First-principles data

crystal & space group & system & functional & remark & result \\
\hline
wurtzite GaN & P63mc & N on Ga's site, charge -1, spin 1/2, about Cs symmetry, nucleus: Ga with 4 N at 1.86 to 1.97 Å, 3.45 Å from the atom with the most spin & HSE & - & quadrupole coupling eQVzz/h of ⁶⁹Ga -27.3 MHz; field-gradient asymmetry η 0.11; net spin on the atom (in its Voronoi cell) 0.001 electrons; net d spin on the atom (in its PAW sphere) 0.001 electrons \\
beta-Ga2O3 & - & O–Al defect pair (O_i–Al_Ga), charge -1, spin 1/2, on the Ga site with 6 O at a mean 2.00 Å, about C1 symmetry, nucleus: Ga with 6 O at 1.93 to 2.19 Å, 2.49 Å from the atom with the most spin & DD-PBE0 on HSE06 geometries & this charge is never the stable one & quadrupole coupling eQVzz/h of ⁶⁹Ga 23.8 MHz; net spin on the atom (in its Voronoi cell) -0.006 electrons \\
InGaZnO4 & No. 10 & vacancy–N defect pair (V_In–N_O), Ga and Zn ordered in rows, charge 0, spin 1, on the In site with 6 O at a mean 2.19 Å and the O site with 1 Ga and 3 In at a mean 2.15 Å, about C1 symmetry, nucleus: Ga with 5 O at 1.86 to 2.09 Å, 4.49 Å from the atom with the most spin & r2SCAN on HSE06 geometries & - & quadrupole coupling eQVzz/h of ⁶⁹Ga -17.1 MHz; net spin on the atom (in its Voronoi cell) 0.000 electrons \\